PBEsol predicts that the Fe-Pt-Pd-Cu compound Fe3Pt2Pd3Cu4 (P2/m) (remark: not the ground state) has an average Cu-site bond length (12 nearest neighbors) of 2.639 Å.